DFT results

clean Ru(0001), band of the scissor of CH2 bonded to O and Ru (one mode per cell) at the reacting site after the step OMe* → H2C=O* + H* (earlier: OMe is adsorbed alone), supercell cross-section 1.0 nm² by rev-vdW-DF2 (remark: not checked against measurements; the product may have lower forms) => IR intensity per cell from the dynamic dipole normal to the surface 1.2 km/mol
bare Si(001)-2×1, band of the rock of GeH2 bonded to two Ge (mixed with the rock of GeH2 bonded to Ge; one mode per cell) at the reacting site after the step Ge2H6(g) → Ge2H5* + H* (at neighbouring atoms of two dimers in one row (bare Si and bare Ge)), supercell cross-section 2.4 nm² by DFT-PBEsol (remark: not checked against measurements; the product may have lower forms; less sure, as it couples to atoms that were held) => IR intensity per cell from the dynamic dipole normal to the surface 0.0 km/mol